According to r²SCAN+rVV10, C20H30Cl2O2P2Pt (P-1) has a mean net atomic charge of Pt from Bader analysis of 0.22 e, a mean net atomic charge of H from Bader analysis of 0.08 e, a mean net atomic charge of C from Bader analysis of -0.14 e, a mean net atomic charge of P from Bader analysis of 2.06 e, a mean net atomic charge of O from Bader analysis of -1.41 e and a mean net atomic charge of Cl from Bader analysis of -0.52 e. According to r²SCAN, Zr2Ti3Sn4 (P21/c) has a mean net atomic charge of Zr from Bader analysis of 1.26 e, a mean net atomic charge of Ti from Bader analysis of 1.09 e and a mean net atomic charge of Sn from Bader analysis of -1.45 e. According to r²SCAN, Ca5Ag4Zn (P4/mmm, No. 123) has a mean net atomic charge of Ca from Bader analysis of 1.33 e, a mean net atomic charge of Ag from Bader analysis of -1.33 e and a mean net atomic charge of Zn from Bader analysis of -1.29 e. According to r²SCAN, MnNi12Ge3 (P4/mmm, No. 123) has a mean net atomic charge of Mn from Bader analysis of 0.70 e, a mean net atomic charge of Ni from Bader analysis of -0.11 e and a mean net atomic charge of Ge from Bader analysis of 0.20 e. According to r²SCAN+rVV10, ordered Mg0.75Hg0.25Cl2 (R-3m, No. 166) has a mean net atomic charge of Mg from Bader analysis of 1.74 e, a mean net atomic charge of Hg from Bader analysis of 0.94 e and a mean net atomic charge of Cl from Bader analysis of -0.77 e. According to r²SCAN+rVV10, LaSiTe3 (P21/c, No. 14) has a mean net atomic charge of La from Bader analysis of 1.76 e, a mean net atomic charge of Si from Bader analysis of 0.73 e and a mean net atomic charge of Te from Bader analysis of -0.83 e. At the r²SCAN level, Tl2ScInF6 (R-3, No. 148) shows a mean net atomic charge of Tl from Bader analysis of 0.86 e, a mean net atomic charge of Sc from Bader analysis of 2.23 e, a mean net atomic charge of In from Bader analysis of 0.97 e and a mean net atomic charge of F from Bader analysis of -0.82 e. According to r²SCAN+U, K2UI5 (Pnma, No. 62) has a mean net atomic charge of K from Bader analysis of 0.85 e, a mean net atomic charge of U from Bader analysis of 1.90 e and a mean net atomic charge of I from Bader analysis of -0.72 e. According to r²SCAN, Tb3ReO7 (Amm2, No. 38) has a mean net atomic charge of Tb from Bader analysis of 2.21 e, a mean net atomic charge of Re from Bader analysis of 2.56 e and a mean net atomic charge of O from Bader analysis of -1.31 e. According to r²SCAN+U, CuNiMnO4 (Imma, No. 74) has a mean net atomic charge of Cu from Bader analysis of 1.19 e, a mean net atomic charge of Ni from Bader analysis of 1.34 e, a mean net atomic charge of Mn from Bader analysis of 2.00 e and a mean net atomic charge of O from Bader analysis of -1.13 e. According to r²SCAN, Sc6GeC2S3 (C2/m) has a mean net atomic charge of Sc from Bader analysis of 1.72 e, a mean net atomic charge of Ge from Bader analysis of -1.69 e, a mean net atomic charge of C from Bader analysis of -2.19 e and a mean net atomic charge of S from Bader analysis of -1.43 e. At the r²SCAN level, Ta3VRu (C2/m, No. 12) shows a mean net atomic charge of Ta from Bader analysis of 0.27 e, a mean net atomic charge of V from Bader analysis of 0.51 e and a mean net atomic charge of Ru from Bader analysis of -1.31 e. According to r²SCAN, WFeRhIr (I-4m2, No. 119) has a mean net atomic charge of W from Bader analysis of 1.01 e, a mean net atomic charge of Fe from Bader analysis of 0.50 e, a mean net atomic charge of Rh from Bader analysis of -0.54 e and a mean net atomic charge of Ir from Bader analysis of -0.97 e. At the r²SCAN+rVV10 level, RbPbPS4 (Pnma, No. 62) shows a mean net atomic charge of Rb from Bader analysis of 0.85 e, a mean net atomic charge of Pb from Bader analysis of 1.16 e, a mean net atomic charge of P from Bader analysis of 1.61 e and a mean net atomic charge of S from Bader analysis of -0.90 e. According to r²SCAN+rVV10, K3Sc2VSe6 (C2/m) has a mean net atomic charge of K from Bader analysis of 0.78 e, a mean net atomic charge of Sc from Bader analysis of 1.82 e, a mean net atomic charge of V from Bader analysis of 1.47 e and a mean net atomic charge of Se from Bader analysis of -1.24 e. At the r²SCAN level, ZnPdRh2O6 (Cmmm, No. 65) shows a mean net atomic charge of Zn from Bader analysis of 1.37 e, a mean net atomic charge of Pd from Bader analysis of 1.07 e, a mean net atomic charge of Rh from Bader analysis of 1.60 e and a mean net atomic charge of O from Bader analysis of -0.94 e. According to r²SCAN+rVV10, C6H6BrCuNO4 (P21/c, No. 14) has a mean net atomic charge of N from Bader analysis of -0.72 e, a mean net atomic charge of H from Bader analysis of 0.29 e, a mean net atomic charge of Cu from Bader analysis of 1.19 e, a mean net atomic charge of C from Bader analysis of 0.45 e, a mean net atomic charge of O from Bader analysis of -1.08 e and a mean net atomic charge of Br from Bader analysis of -0.59 e. At the r²SCAN level, Rb2GdInO4 (P-3m1, No. 164) shows a mean net atomic charge of Rb from Bader analysis of 0.81 e, a mean net atomic charge of Gd from Bader analysis of 2.06 e, a mean net atomic charge of In from Bader analysis of 1.85 e and a mean net atomic charge of O from Bader analysis of -1.38 e. According to r²SCAN, berthierite (FeSb2S4) has a mean net atomic charge of Fe from Bader analysis of 1.15 e, a mean net atomic charge of Sb from Bader analysis of 1.23 e and a mean net atomic charge of S from Bader analysis of -0.90 e. According to r²SCAN, Zr2Ta (Cm) has a mean net atomic charge of Zr from Bader analysis of 0.52 e and a mean net atomic charge of Ta from Bader analysis of -1.03 e. At the r²SCAN+rVV10 level, BiF5 (I4/m) shows a mean net atomic charge of Bi from Bader analysis of 3.01 e and a mean net atomic charge of F from Bader analysis of -0.60 e. According to r²SCAN, Sr2Ir3O8 (C2/m, No. 12) has a mean net atomic charge of Sr from Bader analysis of 1.66 e, a mean net atomic charge of Ir from Bader analysis of 1.71 e and a mean net atomic charge of O from Bader analysis of -1.05 e. According to r²SCAN, Zr2Ni2InSb (Pm, No. 6) has a mean net atomic charge of Zr from Bader analysis of 1.54 e, a mean net atomic charge of Ni from Bader analysis of -1.08 e, a mean net atomic charge of In from Bader analysis of -0.33 e and a mean net atomic charge of Sb from Bader analysis of -0.59 e. At the r²SCAN level, Sr3In2Ga2 (C2/m) shows a mean net atomic charge of Sr from Bader analysis of 1.33 e, a mean net atomic charge of In from Bader analysis of -1.15 e and a mean net atomic charge of Ga from Bader analysis of -0.85 e.